DFT results

r2SCAN meta-GGA run on LaMgPt in Pnma, #62 finished: magnitude of C_Q(Mg) = 2.03 MHz, highest Mg NQR frequency = 0.608 MHz
r2SCAN meta-GGA run on pseudobrookite-type Sc2TiO5 finished: magnitude of C_Q(Ti) = 25.3 MHz, highest Ti NQR frequency = 5.25 MHz
r2SCAN meta-GGA run on LaMoN3 in P4mm, #99 finished: magnitude of C_Q(Mo) = 6.75 MHz, highest Mo NQR frequency = 2.03 MHz
r2SCAN meta-GGA run on TbRu2Ge2 in I4/mmm finished: magnitude of C_Q(Ge) = 32.9 MHz, highest Ge NQR frequency = 5.48 MHz
r2SCAN meta-GGA run on Ni2Pd8Cu in C2/m, #12 finished: magnitude of C_Q(Cu) = 0.692 MHz, highest Cu NQR frequency = 0.371 MHz
r2SCAN meta-GGA run on K2PtH2F8 in P2_1/c, #14 finished: magnitude of C_Q(H) = 0.222 MHz, highest H NQR frequency = 0.168 MHz
r²SCAN+rVV10 run on RbYbGaTe3 in Cmcm, #63 finished: magnitude of C_Q(Ga) = 20.0 MHz, highest Ga NQR frequency = 11.4 MHz
r²SCAN+U+rVV10 run on MgCrCl4 in C2/c finished: magnitude of C_Q(Cr) = 24.0 MHz, highest Cr NQR frequency = 12.1 MHz